First-principles data

When Te incorporated on the As sublattice (Te(As)) in Al6AsP2Sb3 (Cm) (1 in 4) is calculated with SevenNet-l3i5 (machine-learned potential), the substitution energy is 0.2 eV.

When Zn incorporated on the Ni sublattice (Zn(Ni)) (3-fold site) in Fe3Ni20B6 (Fm-3m) (1 in 20) is calculated with MACE-MPA-0 (machine-learned potential), the substitution energy is 0.6 eV.